gas-phase dissociative electron attachment e⁻ + GeH2(NCMe) → GeH(NCMe) + H⁻, NCMe: acetonitrile by CCSD(T)//ωB97X-D3(BJ) (remark: not checked against measurements) → 0 K thermochemical limit for the reaction 2.23 eV
amorphous SiO2 surface with an OH density of 4.1 nm⁻², reaction O-H* + Hf(NMe2)4 → O-Hf(NMe2)3* + HNMe2 (Hf(NMe2)4 = tetrakis(dimethylamido)hafnium) at a full inhibitor layer of 1,2,4-triazole (bound by triazole + OH* → C2H2N3* + H2O; 3.4 per nm²), less one molecule per cell,, surface cell area 1.45 nm² by ωB97M-V//r2SCAN+rVV10 (remark: not checked against measurements; from a constrained structure, not a true saddle; one patch of a glass that a learned potential made; the slab has a lower form) → saddle-point energy relative to the isolated reactants -1.56 eV
gas-phase dissociative ionization e⁻ + Me2NNH2 → (CH3)2NNH + H⁺ + 2 e⁻, parent molecule: 1,1-dimethylhydrazine by B2GP-PLYP-D3(BJ)//ωB97X-D3(BJ) (remark: this method's mean absolute error is over its lab check's limit) → 0 K thermochemical limit for the reaction 16.87 eV
Si adatom on Si-terminated fluorite CoSi2(311), without reconstruction, thermodynamically most stable termination by r2SCAN meta-GGA (remark: not checked against measurements; this ideal face wouldn't be stable in equilibrium) → effective energy of formation at 300 °C with respect to the bulk stoichiometric crystal -0.47 eV
clean Si(001)-(2×1) surface, band of the antisymmetric Si-H stretch of SiH2 bonded to Si (one mode per cell) at the reacting site after the step Si2H6(g) → Si2H5* + H* (at the two atoms of one dimer (bare Si and bare Si)), 2.4 nm² surface cell by DFT (PBEsol) (remark: the product may have lower forms) → ⟨d⟩ of the stretching bonds 1.502 Å
the reaction SiH3SiHSiH3* → SiH3SiH* + SiH3* on Si-terminated PtSi(011) (axes b < a < c) by rev-vdW-DF2 (remark: this method missed its lab check; an earlier saddle may be higher) → E_TS − E_IS, with the adsorbed reactant as initial state 0.68 eV
Ru2Al3 intermetallic (#139), V_Ru–Cl complex, 4 Ru and 5 Al around Cl, with one Al hop giving V_Al + Al_Ru by r2SCAN+rVV10 on rescaled r2SCAN geometries (remark: not checked against measurements) → interstitial Cl–vacancy binding energy without zero-point correction (positive = attractive) 3.14 eV, E_b(Cl–vacancy) for interstitial Cl (positive = bound, incl. r²SCAN ZPE) 3.15 eV
a 6-atom Mo cluster on Ru(0001), with a quarter layer of O in hcp hollows (2×2) by r2SCAN+rVV10 (remark: the slab's magnetism may be an artefact; this method missed its lab check; reactions weren't searched for, so a lower one may exist) → ΔE (surface-bond-breaking vs lowest-energy intact configuration) -8.63 eV